crystal & symmetry & case & functional & remark & result \\
\hline
Co8Sn & #139 & - & PBEsol & - & C13 162.2 GPa; C33 297.2 GPa; C44 127.4 GPa; largest on-site spin moment 1.473 μ_B; Poisson's ratio ν_H in the Hill approximation 0.304; isotropic aggregate V_P 5.867 km s⁻¹ \\
Ba4Li3AgP4 & #44 & - & MACE-MPA-0 (machine-learned potential) & - & K_0 46 GPa \\
InGaP2O8 & #5 & - & PET-OMat-S (machine-learned potential) & without LO-TO splitting & maximum zone-center phonon frequency (no LO-TO splitting) 1116 cm⁻¹ \\
ZrZnGa2 & #123 & under 1.5 GPa & HSE12s+SOC & - & DOS within ~0.2 eV of E_F 0.222 states/eV per atom; average Fermi velocity 9.579 10⁵ m/s \\
MgPtCuPb & F-43m & - & optPBE-vdW & - & formation energy per atom -0.20 eV per atom \\
PtRh & #166 & - & r2SCAN & - & DOS within ~0.2 eV of E_F 1.658 states/eV per atom; average Fermi velocity 4.375 10⁵ m/s; direction-averaged Drude plasma frequency 8.758 eV; Drude ħω_p (ab-plane component) 8.563 eV; free-carrier plasma energy in the c direction 9.134 eV; direction-averaged ρλ 3.591 10⁻¹⁶ Ω m² \\
Sc4P3Se & #221 & - & r2SCAN & - & cell volume per atom 19.1 Å^3/atom \\
Cu4As & I4/m & +1.2% uniaxial strain along [110] & PET-OMAD-S (machine-learned potential) & - & min. optical phonon freq. at Γ (imag. as negative) 108.1 cm⁻¹ \\